Crystal  System  Theory  Remark  Result
interstitial H near the interface of amorphous HfO2 on amorphous InGaZn4O7  3.4 Å into the amorphous InGaZn4O7 from interface 1, bonded to 1 O at charge +1, bonded to 2 Zn at charge -1  HISS  one site in one model; one charge is only metastable; the glass itself may hold the carrier; the same calculation in HSE06 missed its lab check  +1/-1 trap level above the valence band edge of amorphous InGaZn₄O₇ 4.02 eV
Si_Zn with added H near the a-Al₂O₃/a-InGaZn₄O₇ interface  2.6 Å into the amorphous InGaZn4O7 from interface 1  hybrid DFT (HSE06)  one site in one model; the glass itself may hold the carrier; includes a wider rearrangement of the stack; this method missed its lab check  +3/+1 trap level above the valence band edge of amorphous InGaZn₄O₇ 2.38 eV